Task: estimate the rSCAN result for Pt3S2 (space group R32).
Answer: DOS within ~0.2 eV of EF 0.354 states/eV per atom

Q: What does rVV10 give for Ga4SeS3 (space group Cm)?
A: The ΔEf is -0.69 eV/atom.

Q: What does LDA give for B2PAs (space group P-4m2) (at 4 GPa)?
A: The calculated band gap is 0.92 eV.

Q: What does PBEsol give for Ta4ZnGeC2 (space group P-6m2) (using the V4ZnGeC2 cell parameters)?
A: The calculated band gap is 0.00 eV.

Task: estimate the HSE06 result for Ga3AlPAs3 (space group Amm2) (+1.5% biaxial strain parallel to (001), zero out-of-plane strain).
Answer: average distance from each atom to its closest neighbor 2.440 Å, shortest Ga–neighbor distance in the first coordination shell 2.417 Å and longest Ga bond length in the first coordination shell 2.490 Å

Task: estimate the r2SCAN result for TaTi2Ru (space group P4/mmm) (using the ZrTi2Ru cell parameters).
Answer: bulk resistivity at room temperature 40.7 μΩ·cm

Task: estimate the PET-OMat-S (machine-learned potential) result for Ta2Ti3N5 (space group P-6m2).
Answer: ΔEf -1.41 eV/atom

Task: estimate the PBEsol result for Y6Pd2LiZn3 (space group I4mm) (on the lattice of Y6Pd2LiAg3).
Answer: DOS within ~0.4 eV of EF 0.758 states/eV per atom

Task: estimate the LDA result for PtCd2 (space group Cmcm) (on the lattice of PtAg2).
Answer: DOS within ~0.2 eV of EF 0.314 states/eV per atom

Q: What does PBEsol give for SrZrGe2O7 (space group C2) (remark: without LO-TO splitting)?
A: The highest phonon wavenumber at q = 0 (without LO–TO splitting) is 847 1/cm.

Task: estimate the LAK result for Ca5As5P3 (space group Cm) (remark: doubtful: it includes the strain energy of another functional's geometry).
Answer: mixing enthalpy with respect to C2/m Ca5P8 and C2/m Ca5As8 2.492 meV/atom

Task: estimate the PBEsol result for antifluorite sodium monosulfide (remark: without LO-TO splitting).
Answer: highest phonon wavenumber at q = 0 (without LO–TO splitting) 206 1/cm